LDA gives rutile TiO₂ with 2 La_Ti and 1 V_O per 16-f.u. cell (lowest arrangement found, stress-free, space group P1, the ideal rutile cell's axes a ≤ b) (remark: the same calculation in r2SCAN+rVV10 missed its lab check; the rutile cell is partly reconstructed; the rutile cell can't hold a distortion that may lower it; the cell is polar, so this may be a frozen ferroelectric's response; undoped rutile TiO2 comes out much too soft) a soft-mode frequency along the c axis of 48 cm⁻¹, a fraction of the a-axis ionic permittivity due to the soft mode of 0.13, a soft-mode share of the b-axis lattice permittivity of 0.19 and a fraction of the c-axis ionic permittivity due to the soft mode of 0.27.